[DFT (PBEsol)] LaTaO4 [Cmc21, no. 36], Co incorporated on the Ta sublattice, 1/4 substitution: total spin moment ms of the cell = 2 μB, maximum local spin moment = 1.200 μB
[hybrid DFT (HSE06)] RbK3Cu2As2 [Pm, no. 6], neutral Rb vacancy, simulation box of 32 atoms (remark: doubtful): total spin moment ms of the cell = 1 μB